First-principles data

Q: What does HSEsol give for cubic Pt3Al (+1% biaxial strain parallel to (111))?
A: The mean density of states in a window of roughly ±0.2 eV centred on EF is 0.511 states/eV per atom and the average vF is 5.271 10⁵ m/s.

Q: What does HSE12+SOC give for PtInPb (P4/nmm, no. 129) (keeping the PtAlIn lattice)?
A: The computed band-gap energy is 0.00 eV.

Q: What does r²SCAN+rVV10 give for C7H7NO2Te4 (P2_1/c, no. 14) (remark: doubtful: it includes the strain energy of another functional's geometry)?
A: The E_form is 0.01 eV per atom.

Task: estimate the SevenNet-0 (machine-learned potential) result for Ag4Y3SbO4S4 (I4mm).
Answer: lowest optical phonon frequency at Γ (imaginary shown as negative) -51.40 cm^-1

Task: estimate the r2SCAN meta-GGA result for Nb5Cr (Cmmm, no. 65).
Answer: unit-cell edge length a 4.705 Å, lattice constant b 13.33 Å, lattice constant c 3.236 Å, calculated density 8.453 g/cm³, average nearest-neighbor distance ⟨dNN⟩ 2.683 Å and minimum first-shell coordination distance d_min of Nb 2.631 Å

Q: What does DFT (PBEsol) give for ordered Sr2Zn0.5Cd0.5Ge2OS6 (P-4, no. 81)?
A: The c33 is 81.37 GPa, the c44 is 18.25 GPa, the isotropic Poisson ratio (VRH) is 0.302, the polycrystalline longitudinal elastic wave velocity vl is 4.489 km s⁻¹, the vt (polycrystal) is 2.393 km s⁻¹ and the θD from elastic constants is 279.9 K.

Q: What does rVV10 give for Ba2CdIn7 (P-4m2, no. 115) (remark: doubtful: it includes the strain energy of another functional's geometry)?
A: The E_form is -0.35 eV per atom.

Q: What does r2SCAN meta-GGA give for Hf4TiVN4 (Cm, no. 8)?
A: The computed band-gap energy is 0.00 eV.

Q: What does r2SCAN meta-GGA give for CoNi3Ge2 (P4mm) (+2.4% biaxial strain in the (001) plane)?
A: The computed band-gap energy is 0.00 eV.

Task: estimate the SevenNet-l3i5 (machine-learned potential) result for BaCaHf2O6 (Pmm2).
Answer: lowest optical phonon frequency at Γ (imaginary shown as negative) 72.98 cm^-1

Task: estimate the HSE06 hybrid DFT result for Ca4NiPd3Zn2 (C2, no. 5).
Answer: mean density of states in a window of roughly ±0.2 eV centred on EF 0.338 states/eV per atom

Task: estimate the r2SCAN meta-GGA result for Pt2CoAl4 (P4/mmm, no. 123).
Answer: mean density of states in a window of roughly ±0.2 eV centred on EF 0.264 states/eV per atom, spin polarisation near the Fermi level 15.74 %, Hill shear modulus 71.99 GPa, Young's modulus (Voigt–Reuss–Hill average) 188.3 GPa, c11 282.7 GPa and c12 78.49 GPa